crystal, space group, system, method, result
technetium triiodide, "Pmmn, no. 59", -, r2SCAN+rVV10, enthalpy of formation -0.17 eV/atom
ScFeSi3, I4mm, spin-orbit: if heavy, linear response in r2SCAN, λ 0.49
Nd2Cd6S9, "P31m, no. 157", -, r²SCAN, V/N 26.5 Å^3/atom
TbScSe2, C2/m, -, r²SCAN, V/N 22.2 Å^3/atom
La3Cu2O6, "I4/mmm, no. 139", -, r²SCAN, magnetic moment 0.00 μ_B/atom
LiZnGaGeP2S2, "P-42_1m, no. 113", -, HSE, V/N 20.1 Å^3/atom
ZnBe3Se4, "P-43m, no. 215", -, "PBEsol, with HSE06's band energies", "ρ_acoustic/ρ_total for holes, to the nearest 5% 15 %; momentum relaxation time τ_m for holes 46 fs; μ_p along the axis of maximum hole mobility, from full matrix elements 120 cm²/(V s); abs(S) at n_h = 10¹⁸ cm⁻³ (same model) 450 μV/K; hole DOS effective mass from the HSE06 band structure 1.04 m_e; μ(m*_DOS/m_0)^(3/2) for holes 130 cm²/(V s)"
Y2Cu3Zn8Al6, "R-3m, no. 166", -, r²SCAN, energy relative to the most stable decomposition products 14 meV per atom; electronic DOS g(E_F) 0.18 per eV per atom